amorphous GaZnO_x (Ga/Zn = 1/1), Zn atom (neighbours O at 1.87, 1.89 and 2.02 Å; H at 1.90 Å; nearest metal Zn at 2.74 Å; 1.9 Å from the defect) at interstitial H (charge 0; as H on metal; nearest metals Zn at 1.8 Å, Zn at 1.9 Å, Zn at 2.2 Å, Zn at 2.6 Å and Zn at 2.8 Å)
functional: HSE06 on r²SCAN geometries
remark: a learned potential made the glass; the structure isn't a minimum in HSE06; this form is never the stable one in HSE06
net s spin on the atom (in its PAW sphere): -0.010 electrons
net p spin on the atom (in its PAW sphere): 0.008 electrons
net d spin on the atom (in its PAW sphere): 0.039 electrons

bare Pnma-NiSi(010) (shortest cell edge along b), C atom (bonded to H, 2 C and Ni; one of 8 alike) of intact adsorbed NiCp2, surface coverage 0.89 nm⁻²
functional: r²SCAN on r²SCAN+rVV10 geometries
remark: the thin slab distorts; the surface is metastable, as it has a lower form; partly dissociated, with a bond stretched by over 18%; the hole is probably overscreened in this small cell; a charge-transfer final state, so the main line may lie higher
Bader charge of C (with the core hole, counting its charge): -1.25 e
adsorbate's gain of Bader electrons with the core hole (which overstates the charge transfer): 0.60

HCHO on 1 ML fcc-site H preadsorbed on Ru(0001), adsorbed without dissociation, 0.99/nm²
functional: r²SCAN+rVV10
remark: not checked against measurements; at best metastable, as a reacted form is lower in r2SCAN+rVV10
adsorption energy (negative if bound): -0.24 eV

nitrogen ingress at the (100) face of rhodium, 1.7 N nm⁻², initial state: lowest-energy site ≤ 2.15 Å deep, final state: lowest-energy site 2.15–4.3 Å deep
functional: BEEF-vdW on rescaled rev-vdW-DF2 geometries
overall barrier (without zero-point energy): 1.83 eV